{"compound": "lime (CaO)", "method": "r2SCAN+rVV10", "formation energy per atom [eV/atom]": -3.28, "expt.": "formation enthalpy = -635.1 kJ/mol (cubic, 298 K)"}
{"compound": "Lu2Se2ClF", "space_group": "Cmcm", "method": "rev-vdW-DF2", "cell volume per atom [Å^3/atom]": 24.0}
{"compound": "ThMo2SiC", "space_group": "Cmcm", "method": "DFT (r2SCAN)", "density [g/cm3]": 9.15, "decomposition energy ΔEd (compound minus competing phases) [meV per atom]": -47, "E_coh [eV/atom]": 6.40, "density of states at the Fermi level [per eV per atom]": 0.37}
{"compound": "elpasolite K2NaInF6", "method": "hybrid DFT (HSE06)", "calculated energy gap [eV]": 7.80}
{"compound": "La2Th", "space_group": "P63mc", "method": "DFT (r2SCAN)", "density [g/cm3]": 7.99, "E_coh [eV/atom]": 4.60, "density of states at the Fermi level [per eV per atom]": 1.23}
{"compound": "Th4AlP3", "space_group": "Pm-3m", "method": "DFT (r2SCAN)", "density [g/cm3]": 8.27, "E_coh [eV/atom]": 5.98, "density of states at the Fermi level [per eV per atom]": 0.573}
{"compound": "SrGa2Al2", "space_group": "I4/mmm", "method": "r2SCAN+rVV10, from the optical spectrum", "Drude plasma frequency [eV]": 4.37}
{"compound": "Ba2NI", "space_group": "R-3m", "method": "r2SCAN+rVV10 with independent particles and HSE06's gap, where absorption reaches 1 per μm", "remark": "0.54 eV above the gap", "threshold energy hν for an absorption coefficient of 1 per micron [eV]": 2.45}
{"compound": "HfAs", "space_group": "P63/mmc", "method": "DFT-PBEsol", "net magnetization [μ_B/atom]": 0.00}
{"compound": "LaCoSi3", "space_group": "I4mm", "method": "DFT (r2SCAN)", "density [g/cm3]": 5.60, "decomposition energy ΔEd (compound minus competing phases) [meV per atom]": -5, "E_coh [eV/atom]": 5.15, "density of states at the Fermi level [per eV per atom]": 0.37}
{"compound": "MgCu4In", "space_group": "F-43m", "method": "DFT (r2SCAN)", "r2SCAN resistivity of a square wire of width 8 nm at 300 K [uOhm cm]": 20.5}
{"compound": "NbOI2", "space_group": "C2", "method": "derived from perturbation theory for the dielectric response (r2SCAN)", "greatest of the three principal refractive indices": 2.95, "largest principal Born effective charge of Nb [e]": 8.38}